Simulation summary

gaseous Sn(SH)3⁻ (singlet, anion of: tris(sulfanyl)tin) was studied in ωB97X-D3(BJ), where its q_Hirshfeld(Sn) equals 0.04 e and its Hirshfeld partial charge on each hydrosulfide ligand equals -0.36 e.

gaseous SnH(NH2)2 (name: diamidohydridotin) was studied in ωB97X-D3(BJ), where its q_Hirshfeld(Sn) equals 0.40 e, its Hirshfeld charge on the terminal H atom bonded to the central Sn equals -0.09 e, its min. Hirshfeld charge, single NH2 ligand equals -0.16 e, its maximum amido ligand charge (Hirshfeld) equals -0.15 e, its Hirshfeld spin on Sn equals 0.60 and its Hirshfeld N_α − N_β for the terminal H on the central Sn equals 0.11.

Within ωB97X-D3(BJ), gaseous Sn(tBu)(NMe2)3⁻ (doublet, anion of: (tert-butyl)tris(dimethylamido)tin) is found to have a q_Hirshfeld(Sn) of 0.42 e, a net Hirshfeld charge on the tert-butyl fragment of -0.28 e, a Hirshfeld charge per dimethylamido ligand of -0.38 e, a Hirshfeld spin on Sn of 0.42, a Hirshfeld spin population on the tert-butyl ligand of 0.08 and a lowest spin population on any dimethylamino ligand from Hirshfeld analysis of 0.01.

gaseous SnMe2F2⁺ (doublet, cation of: difluorodimethyltin) was studied in ωB97X-D3(BJ), where its q_Hirshfeld(Sn) equals 0.92 e, its least positive q_Hirshfeld on one Me ligand equals 0.18 e, its maximum Hirshfeld charge on a single methyl ligand equals 0.34 e, its Hirshfeld partial charge on each fluorine atom equals -0.22 e, its Hirshfeld spin on Sn equals 0.16 and its lowest net spin N_α − N_β on one Me ligand (Hirshfeld partitioning) equals 0.10.

Within ωB97X-D3(BJ), gaseous SnOI2⁻ (doublet, anion of: diiodooxotin) is found to have a q_Hirshfeld(Sn) of 0.20 e, a q_Hirshfeld(O) of -0.54 e, a Hirshfeld partial charge on each iodine atom of -0.33 e, a Hirshfeld spin on Sn of 0.34, a Hirshfeld spin on O of 0.41 and a Hirshfeld N_α − N_β for each I atom of 0.13.

gaseous Sn(hmds)⁻ (triplet, anion of: (bis(trimethylsilyl)amido)tin) was studied in ωB97X-D3(BJ), where its q_Hirshfeld(Sn) equals -0.33 e, its Hirshfeld charge on the bis(trimethylsilyl)amido ligand equals -0.68 e, its Hirshfeld spin on Sn equals 1.66 and its Hirshfeld spin population on the bis(trimethylsilyl)amido ligand equals 0.34.

gaseous SnCl2(OMe)⁻ (singlet, anion of: dichloro(methoxo)tin) was studied in ωB97X-D3(BJ), where its q_Hirshfeld(Sn) equals 0.21 e, its Hirshfeld partial charge on each chlorine atom equals -0.40 e and its Hirshfeld charge on the methoxy ligand equals -0.41 e.